Computed values

crystal & space group & functional & absorption of a small sphere in water (400 to 700 nm) [μm²/μm³] & absorption of a small sphere in water (700 to 1350 nm) [μm²/μm³] \\
\hline
AgCu$_{3}$ & Pmmm & r2SCAN & 30 & 0.92 \\